| compound | functional | remark | result |
|---|---|---|---|
| amorphous Ta–Nb–Si–O (15.7 at.% Ta, 10.4 at.% Nb, 2.9 at.% Si and 71 at.% O) | r2SCAN+rVV10 | a learned potential made the glass | harmonic specific heat at 100 K 0.153 J/(g K); harmonic specific heat at 150 K 0.227 J/(g K); harmonic specific heat at 200 K 0.284 J/(g K); harmonic specific heat at 250 K 0.327 J/(g K); harmonic specific heat at room temperature 0.361 J/(g K); harmonic specific heat at 400 K 0.405 J/(g K) |
| amorphous Hf39Al36Ti25 oxide | r2SCAN+rVV10 | a learned potential made the glass | harmonic specific heat at 500 K 0.508 J/(g K); harmonic specific heat at 600 K 0.529 J/(g K) |
| amorphous Hf–La–Sc–O (15.2 at.% Hf, 13.7 at.% La, 8.1 at.% Sc and 63 at.% O) | r2SCAN+rVV10 | a learned potential made the glass | harmonic specific heat at 100 K 0.148 J/(g K); harmonic specific heat at 150 K 0.217 J/(g K); harmonic specific heat at 200 K 0.269 J/(g K); harmonic specific heat at 250 K 0.305 J/(g K); harmonic specific heat at room temperature 0.331 J/(g K); harmonic specific heat at 400 K 0.363 J/(g K) |
| amorphous Ti–Ta–Nb–O (18.7 at.% Ti, 6.6 at.% Ta, 5.9 at.% Nb and 68.8 at.% O) | r2SCAN+rVV10 | a learned potential made the glass | harmonic specific heat at 500 K 0.587 J/(g K); harmonic specific heat at 600 K 0.609 J/(g K) |
| amorphous SiBN:H (30 at.% Si, 7 at.% B, 31 at.% N and 32 at.% H, 2.419 g/cm3) | r2SCAN+rVV10 | a learned potential made the glass | harmonic specific heat at 500 K 1.21 J/(g K); harmonic specific heat at 600 K 1.32 J/(g K) |
| amorphous GeSbTe (atomic ratio Ge:Sb:Te = 14:33:53) | r2SCAN+rVV10 | a learned potential made the glass | harmonic specific heat at 100 K 0.176 J/(g K); harmonic specific heat at 150 K 0.194 J/(g K); harmonic specific heat at 200 K 0.201 J/(g K); harmonic specific heat at 250 K 0.205 J/(g K); harmonic specific heat at room temperature 0.207 J/(g K); harmonic specific heat at 400 K 0.209 J/(g K) |
| amorphous Zr36Al26La26Ti12 oxide | r2SCAN+rVV10 | a learned potential made the glass | harmonic specific heat at 100 K 0.187 J/(g K); harmonic specific heat at 150 K 0.286 J/(g K); harmonic specific heat at 200 K 0.365 J/(g K); harmonic specific heat at 250 K 0.423 J/(g K); harmonic specific heat at room temperature 0.466 J/(g K); harmonic specific heat at 400 K 0.522 J/(g K) |
| amorphous Zn–Ge–W–Ga–O (13.8 at.% Zn, 10.9 at.% Ge, 7.2 at.% W, 4.3 at.% Ga and 63.8 at.% O) | r2SCAN+rVV10 | a learned potential made the glass | harmonic specific heat at 500 K 0.503 J/(g K); harmonic specific heat at 600 K 0.522 J/(g K) |